DFT results

low-density a-InGaZnO$_{4}$ (ρ = 5.53 g/cm³), O atom (bonded to 1 In, 1 Ga and 2 Zn; 2.80 Å from the defect) at an O vacancy (charge 0; the missing O was bonded to 2 In and 1 Zn; nearest metals In at 1.6 Å, In at 1.9 Å, Zn at 3.4 Å, Zn at 3.4 Å and Zn at 3.5 Å) | r2SCAN meta-GGA (remark: such values missed their lab check; a learned potential made the glass; the sign means little, as η is near 1) | NQCC C_Q for ¹⁷O: -1.95 MHz | EFG asymmetry parameter η: 0.91